H at an interstitial site in low-density amorphous InGaZnO4, ρ = 5.53 g cm⁻³, defect charge 0, H bridging two Zn at 1.79 and 1.82 Å, H to nearest O 2.42 Å | r2SCAN meta-GGA (remark: a learned potential made the glass) | net Bader charge of H: -0.14 e
silicon carbide (P63mc), H_i at the (0001) single Shockley SF (4,2), 6H polytype, Zhdanov symbol read towards the Si-terminated face, charge state q = +1 | r2SCAN meta-GGA | QTAIM charge q(H) on the minimum-energy site in or adjoining the fault: -0.03 e | nearest-neighbor distance of H at the lowest-energy site in or adjacent to the fault: 1.112 angstrom | Bader charge on H in the bulk-like region far from the fault: -0.03 e | d_NN(H) far from the fault: 1.112 angstrom
an O vacancy holding one H in amorphous In-Ga-Zn oxide (In:Ga:Zn = 1:1:2), charge 0, with H bonded to Ga at 1.66 Å, In at 2.17 Å, and 2.38 Å from the nearest O | r2SCAN meta-GGA (remark: a learned potential made the glass) | net Bader charge of H: -0.46 e
TiAl3 (I4/mmm), interstitial H, another low site, H next to 3 Al and 2 Ti, 1.72 Å from the nearest ideal Al site | r2SCAN meta-GGA | H Bader charge: -1.10 e | Bader atomic volume of hydrogen: 7.0 Å^3
H_i in a-In-Zn-O (In:Zn = 1:2), q = 0, μ₃-H with r(Zn–H) = 1.77, 1.81, 1.94 Å and shortest r(O···H) = 2.25 Å | r2SCAN meta-GGA (remark: a learned potential made the glass) | net Bader charge of H: -0.20 e
Re (P63/mmc), interstitial H, most stable site, H next to 6 Re | r2SCAN meta-GGA | H Bader charge: -0.32 e | Bader atomic volume of hydrogen: 2.7 Å^3
H_O (one H on an O site) in amorphous In-Ga-Zn oxide with In:Ga:Zn = 4:1:1, defect charge 0, H bridging Zn and In at 1.59 and 1.86 Å respectively, H to nearest O 2.27 Å | r2SCAN meta-GGA (remark: a learned potential made the glass) | net Bader charge of H: -0.35 e
H_O (one H on an O site) in amorphous In-Ga-Zn oxide with In:Ga:Zn = 1:3:6, defect charge 0, H bridging In and Zn at 1.76 and 1.91 Å respectively, H to nearest O 2.34 Å | r2SCAN meta-GGA (remark: a learned potential made the glass) | net Bader charge of H: -0.39 e